We ran r²SCAN on Zn$_5$MnSc$_6$ (Immm) and found that its nearest neighbours (Sc–Zn) is 2.84 Å and its nearest neighbours (Sc–Mn) is 2.91 Å.
When BiPd$_2$Ba$_2$ (Immm) is calculated with r2SCAN+rVV10, the bulk modulus is 53 GPa.
When Hf2CoRh (P4/mmm) is calculated with r²SCAN (remark: metallic, and in good metals electrons carry most of the heat), the bulk over shear modulus is 2.67, the longitudinal sound speed is 4.44 km/s, the transverse sound speed is 2.22 km/s, the mean sound speed is 2.49 km/s, the Debye temperature is 291 K and the minimum lattice thermal conductivity is 0.76 W/(m K).
When In$_2$PtPd (Fm$\bar{3}$m) is calculated with r²SCAN, the electrons per atom (filled shells, Pd 4d) is 9.4, the band centre from the Fermi level (filled shells, Pd 4d) is -3.25 eV, the electrons per atom (filled shells, Pt 5d) is 9.1, the band centre from the Fermi level (filled shells, Pt 5d) is -3.53 eV, the electrons per atom (filled shells, In 5s) is 1.0 and the band centre from the Fermi level (filled shells, In 5s) is -7.02 eV.
We ran r²SCAN on BaGeN2 (I-42d) and found that its quadrupole coupling size (Ge) is 16.4 MHz, its highest NQR line (Ge) is 2.74 MHz, its field gradient Vzz (N) is 5.12 ×10²¹ V/m², its field gradient's asymmetry (N) is 0.09, its quadrupole coupling size (N) is 2.53 MHz and its highest NQR line (N) is 1.96 MHz.
When MoCs$_2$BrCl$_5$ (I4mm) is calculated with r2SCAN+U+rVV10, the net magnetic moment is 0.0 μB/atom.
We ran r²SCAN on Y2NiIr2 (Immm) and found that its field gradient Vzz (Y) is -6.87 ×10²¹ V/m², its field gradient's asymmetry (Y) is 0.80, its field gradient Vzz (Ni) is 2.22 ×10²¹ V/m², its field gradient's asymmetry (Ni) is 0.66, its quadrupole coupling size (Ni) is 8.70 MHz and its highest NQR line (Ni) is 4.65 MHz.
When Ca$_4$SbTe$_2$I (I4/mmm) is calculated with r2SCAN+rVV10, the field gradient Vzz (Sb) is -7.49 ×10²¹ V/m², the field gradient's asymmetry (Sb) is 0.00, the quadrupole coupling size (Sb) is 98.4 MHz, the highest NQR line (Sb) is 29.5 MHz, the field gradient Vzz (Te) is 1.94 ×10²¹ V/m² and the field gradient's asymmetry (Te) is 0.00.
When In$_2$ZnTe$_3$Se (P1) is calculated with r2SCAN+rVV10, the electrons per atom (filled shells, Zn 3d) is 10, the band centre from the valence band top (filled shells, Zn 3d) is -6.81 eV, the electrons per atom (filled shells, In 5s) is 1.1, the band centre from the valence band top (filled shells, In 5s) is -5.99 eV, the electrons per atom (filled shells, In 5p) is 1.7 and the electrons per atom (filled shells, Te 5s) is 1.8.
When Ir-193 Mossbauer data on PdIrLaGe$_2$ (P4/nmm) is calculated with r²SCAN, the isomer shift against Ir metal (Ir) is -0.53 mm/s.
We ran r²SCAN on Zn$_8$Rh$_4$Sr (I4/mmm) and found that its mean Bader charge (Sr) is 1.35 e, its mean Bader charge (Rh) is -0.75 e and its mean Bader charge (Zn) is 0.21 e.
We ran r²SCAN on SrPd8Zn4 (I4/mmm) and found that its reflectance (450 nm) is 52 %, its reflectance (550 nm) is 54 %, its reflectance (633 nm) is 58 % and its reflectance (650 nm) is 58 %.
We ran r2SCAN+rVV10 on CeAg2Br8 (C2/m) and found that its hole mass (at 3° from the normal to the bc plane) is 1.0 m_e, its hole mass (at 3° from c) is 3.3 m_e and its hole mass (along b) is 4.0 m_e.
We ran r2SCAN+U on CrMgLa$_2$O$_6$ (P$\bar{1}$) and found that its mean spins with what they induce (Cr) is 2 μB.
When Zn$_2$YbSrO$_2$S$_2$ (P3m1) is calculated with r²SCAN, the mean Bader basin volume (Sr) is 17.7 Å³, the mean Bader basin volume (Yb) is 15.9 Å³, the mean Bader basin volume (Zn) is 12.7 Å³, the mean Bader basin volume (O) is 16.4 Å³ and the mean Bader basin volume (S) is 26.6 Å³.
When WScAcO$_6$ (P$\bar{3}$1c) is calculated with HSE06, the computed band gap is 4.8 eV.
We ran r²SCAN on PtCu (P-6m2) and found that its width of hyperbolic range is 0.00 eV and its mean interband ε2 from 800 to 2500 nm is 31.
When C4H4N4O2Zn (P21/c) is calculated with r2SCAN+rVV10, the field gradient Vzz (Zn) is -4.38 ×10²¹ V/m², the field gradient's asymmetry (Zn) is 0.97, the quadrupole coupling size (Zn) is 12.9 MHz and the highest NQR line (Zn) is 3.44 MHz.
We ran r2SCAN+U on Mo$_2$ScCaO$_8$ (I$\bar{4}$) and found that its electron mass (in the ab plane) is 3.0 m_e and its electron mass (along c) is 36 m_e.
When RhNi$_3$Ge$_4$ (Pm) is calculated with r²SCAN, the mean Bader basin volume (Ni) is 12.0 Å³, the mean Bader basin volume (Rh) is 16.3 Å³ and the mean Bader basin volume (Ge) is 14.5 Å³.
We ran HSE06 on Li2Cu2F5 (P21/m) and found that its sizes of the largest moments within atomic spheres (Cu) is 0.58 μB.
When Ba2CoGe2O7 (P-421m) is calculated with r2SCAN+U, the mean spins with what they induce (Co) is 3 μB.
We ran r²SCAN on AlFeCoS$_4$ (P4$_1$22) and found that its distance to the next valence band of its spin is 0.00 eV.
We ran r²SCAN on Sn$_2$Ga$_2$Ca$_3$ (Immm) and found that its states at Fermi level with spin-orbit coupling is 0.25 per eV per atom.
When AlPt$_3$RbO$_8$ (Cm) is calculated with HSE06, the computed band gap is 2.9 eV.
We ran r2SCAN+U on Ni$_5$Se$_4$O$_{12}$Cl$_2$ (P$\bar{1}$) and found that its electrons per atom (filled shells, O 2p) is 5.0 and its band centre from the valence band top (filled shells, O 2p) is -3.38 eV.
When C$_{16}$H$_{18}$Br$_2$N$_2$Zn (P2$_1$/m) is calculated with r2SCAN+rVV10 shifted to the HSE06 gap, the refractive index at 589 nm (along b) is 1.64, the refractive index at 589 nm (at 27° from a) is 1.87 and the refractive index at 589 nm (at 20° from c) is 2.31.
We ran r2SCAN+U shifted to the HSE06 gap on Ti$_5$Ba$_2$O$_9$ (Pmm2) and found that its computed onset above band gap is 0.28 eV, its onset of direct absorption at 10 per μm is 0.93 eV, its direct absorption at 589 nm is 23 per μm and its efficiency of an ideal solar cell 0.5 μm thick by direct absorption is 7.2 %.
We ran r²SCAN on Sn$_4$Pd$_2$YbLi (Amm2) and found that its volume is 22 Å³/atom.
When Au$_2$CuNi (Cmmm) is calculated with r²SCAN, the formation energy is 0.0 eV/atom.
We ran r²SCAN on V$_5$B$_2$As (I4/mcm) and found that its mean Bader charge (V) is 0.90 e, its mean Bader charge (B) is -1.41 e and its mean Bader charge (As) is -1.66 e.
When ordered Hf$_2$In$_{2.5}$Al$_{0.5}$ (P4/m) is calculated with r²SCAN, the field gradient Vzz (Hf) is 13.3 ×10²¹ V/m², the field gradient's asymmetry (Hf) is 0.91, the quadrupole coupling size (Hf) is 1084 MHz, the highest NQR line (Hf) is 212 MHz, the field gradient Vzz (Al) is 4.05 ×10²¹ V/m² and the field gradient's asymmetry (Al) is 0.00.